Calculated properties

Task: estimate the HSE06 result for the Ca_Sr defect (12-fold site) in Ba11Sr3 (C2/m, monoclinic) (1 in 6).
Answer: electronic DOS in a window of about ±0.4 eV centered on the Fermi energy 1.518 states/eV per atom

Task: estimate the HSE12s result for VW4Si3 (I4/mcm).
Answer: electronic DOS in a window of about ±0.4 eV centered on the Fermi energy 0.407 states/eV per atom

Task: estimate the r²SCAN+rVV10 result for the Ni_Au defect in Au2Cu (I4/mmm, tetragonal) (1 in 18) (remark: doubtful: the cells may differ in a second way, such as a distortion that only some of them made, so their differences needn't come from the stated change).
Answer: electronic DOS in a window of about ±0.4 eV centered on the Fermi energy 0.284 states/eV per atom

Q: What does PBEsol give for the Sb_Nb defect in Z-phase NbCrN (1 in 8)?
A: The electronic DOS in a window of about ±0.4 eV centered on the Fermi energy is 0.466 states/eV per atom.

Q: What does PBEsol give for CeNi2Al3 (P6/mmm, hexagonal)?
A: The electronic DOS in a window of about ±0.4 eV centered on the Fermi energy is 1.458 states/eV per atom.

Task: estimate the optB88-vdW result for the S_Te defect (site 5 of 5) in HfTi4Te10 (P-3m1, trigonal) (1 in 30).
Answer: electronic DOS in a window of about ±0.4 eV centered on the Fermi energy 0.506 states/eV per atom

Task: estimate the HSE06 result for SrAg2GaSn (I4mm, tetragonal).
Answer: electronic DOS in a window of about ±0.4 eV centered on the Fermi energy 0.365 states/eV per atom

Q: What does optB88-vdW give for a neutral Ta-on-Hf antisite in HfTa2Nb2 (R-3m) (35-atom cell)?
A: The electronic DOS in a window of about ±0.4 eV centered on the Fermi energy is 1.373 states/eV per atom.

Q: What does rev-vdW-DF2 give for Y12Pb2As7Sb7 (R-3, rhombohedral) (far pair)?
A: The electronic DOS in a window of about ±0.4 eV centered on the Fermi energy is 0.317 states/eV per atom.

Task: estimate the SOGGA result for ZrCo2BSi (I4mm, tetragonal).
Answer: electronic DOS in a window of about ±0.4 eV centered on the Fermi energy 0.539 states/eV per atom

Q: What does r²SCAN+rVV10 give for the Pb_Ge defect (site 2 of 2) in SrCaRh2Ge2 (P4mm, tetragonal) (12.5% Pb)?
A: The electronic DOS in a window of about ±0.4 eV centered on the Fermi energy is 0.572 states/eV per atom.

Q: What does optB88-vdW give for the Zn_Ag defect (site 1 of 2) in CaAg6In6 (C2/m, monoclinic) (1 in 12)?
A: The electronic DOS in a window of about ±0.4 eV centered on the Fermi energy is 0.339 states/eV per atom.

Task: estimate the PBEsol result for Y3RhO7 (C2221).
Answer: electronic DOS in a window of about ±0.4 eV centered on the Fermi energy 0.385 states/eV per atom and largest local spin magnetic moment μ_spin 1.052 μB

Task: estimate the rVV10 result for a neutral As vacancy (6-fold site) in Te3As4 (R-3m) (49-atom cell) (remark: doubtful).
Answer: electronic DOS in a window of about ±0.4 eV centered on the Fermi energy 0.327 states/eV per atom

Q: What does r²SCAN give for La2Zn2SiGe (C222_1, orthorhombic)?
A: The electronic DOS in a window of about ±0.4 eV centered on the Fermi energy is 0.511 states/eV per atom, the ω_max(Γ) of the simulation cell is 333.0 cm^-1 and the excess enthalpy over a mechanical mixture of I-4m2 LaZnSi and I-4m2 LaZnGe is 1.009 meV per atom.

Task: estimate the r²SCAN result for the Zr_La defect in CaLa2Ag6 (P6/mmm, hexagonal) (1 in 6).
Answer: electronic DOS in a window of about ±0.4 eV centered on the Fermi energy 0.674 states/eV per atom

Q: What does HISS give for the v_N⁰ defect (site 1 of 3) in Ta4Nb4CN3 (P3m1, trigonal) (48-atom cell)?
A: The electronic DOS in a window of about ±0.4 eV centered on the Fermi energy is 0.367 states/eV per atom.

Task: estimate the optB88-vdW result for the Cu_Sc⁰ defect in ScCu4Al (F-43m, cubic) (24-atom cell).
Answer: electronic DOS in a window of about ±0.4 eV centered on the Fermi energy 0.385 states/eV per atom

Task: estimate the PBEsol result for the Te_S defect (next to 1 Ca and 3 Mo) in Chevrel phase CaMo6S8 (1 in 16) (remark: doubtful: the average over energy may be far from the value at the Fermi level itself, and can even change the other way).
Answer: electronic DOS in a window of about ±0.4 eV centered on the Fermi energy 0.508 states/eV per atom

Q: What does HSE06 give for the v_Sn⁰ defect in CuAuSn (F-43m, cubic) (24-atom cell) (remark: doubtful)?
A: The electronic DOS in a window of about ±0.4 eV centered on the Fermi energy is 0.325 states/eV per atom.

Task: estimate the PBEsol result for Ta3Nb4C2N5 (P3m1, trigonal).
Answer: electronic DOS in a window of about ±0.4 eV centered on the Fermi energy 0.366 states/eV per atom

Task: estimate the PBEsol result for the Nb_Sc defect in ScRuNiZn (F-43m, cubic) (1 in 8).
Answer: electronic DOS in a window of about ±0.4 eV centered on the Fermi energy 0.616 states/eV per atom

Task: estimate the r²SCAN result for Hf5CdSi4 (P1) (close pair).
Answer: electronic DOS in a window of about ±0.4 eV centered on the Fermi energy 0.453 states/eV per atom

Q: What does PBEsol give for In4Bi2SeS7 (Cm)?
A: The electronic DOS in a window of about ±0.4 eV centered on the Fermi energy is 0.261 states/eV per atom.

Q: What does MS-PBEl give for Ba4Ag2N (P2_1/m, monoclinic)?
A: The electronic DOS in a window of about ±0.4 eV centered on the Fermi energy is 0.666 states/eV per atom.

Task: estimate the MVS result for Ta2NbRu4Co5 (Pm).
Answer: electronic DOS in a window of about ±0.4 eV centered on the Fermi energy 1.103 states/eV per atom

Task: estimate the TM result for the Ru_Y defect in YB6 (Pm-3m, cubic) (1 in 8).
Answer: electronic DOS in a window of about ±0.4 eV centered on the Fermi energy 0.119 states/eV per atom

Task: estimate the HISS result for the B_i⁰ defect in Ba2Pd3AuSn4 (P-4m2, tetragonal) (30-atom cell).
Answer: electronic DOS in a window of about ±0.4 eV centered on the Fermi energy 0.389 states/eV per atom

Q: What does r²SCAN+D3(BJ) give for Hf2Zr2S5Te3 (Pm, monoclinic)?
A: The electronic DOS in a window of about ±0.4 eV centered on the Fermi energy is 0.151 states/eV per atom.

Task: estimate the r²SCAN result for the H_i⁰ defect in Co5Pt7 (Cm, monoclinic) (36-atom cell).
Answer: electronic DOS in a window of about ±0.4 eV centered on the Fermi energy 0.741 states/eV per atom, spin polarisation near the Fermi level -44.84 %, net magnetic moment of the simulation cell (spin only) 37.27 μB and largest local spin magnetic moment μ_spin 2.239 μB

Q: What does r²SCAN give for the v_Sr⁰ defect in SrIrZnGa (R3m, rhombohedral) (32-atom cell)?
A: The electronic DOS in a window of about ±0.4 eV centered on the Fermi energy is 0.451 states/eV per atom.

Q: What does optB88-vdW give for W2MoVS8 (Imm2, orthorhombic) (remark: doubtful)?
A: The electronic DOS in a window of about ±0.4 eV centered on the Fermi energy is 0.277 states/eV per atom.